Calculated properties

wurtzite GaN in P6$_{3}$mc, No. 186, complex of an As-for-N substitution and a Fe-for-Ga substitution, charge +1, spin 2, about C3v symmetry, nucleus: Ga with 4 N at 1.94 to 2.00 Å, 4.66 Å from the atom with the most spin / DD-PBE0 on HSE06 geometries (remark: may be spin-contaminated) / quadrupole coupling eQVzz/h of ⁶⁹Ga: 12.8 MHz / net spin on the atom (in its Voronoi cell): 0.003 electrons